DFT results

[r2SCAN+rVV10] m-phase ZrO2 (P21/c) containing lanthanum at 6.25% and niobium at 6.25% of all cations, 0% biaxial strain relative to the polar phase's (001) plane, lowest-energy orientation for this phase, one Zr28La2Nb2O64 SQS cell: mean bond length of La = 2.356 Å